DFT results

cubic Y2O3 in Ia-3, Al on Y's site next to Al on Y's site, charge +1, spin 1/2, on the Y site with 6 O at a mean 2.28 Å and the Y site with 6 O at a mean 2.28 Å, about C1 symmetry, nucleus: Y with 6 O at 2.21 to 2.50 Å, 2.5 Å from the atom with the most spin, mean of 2 alike; DD-PBE0 on HSE06 geometries (remark: a lower, rearranged state exists; the isotropic part lacks core polarization); isotropic HFCC of ⁸⁹Y 4.61 MHz; A_dip(⁸⁹Y) (A∥ = A_iso + 2A_dip) 0.20 MHz